| Formula | Symmetry | Theory | Calculated band gap [eV] |
|---|---|---|---|
| CdHgTe2 | R3m | B3LYP | 0.71 |
| Pb2HgF6 | I4/mmm | r2SCAN | 1.68 |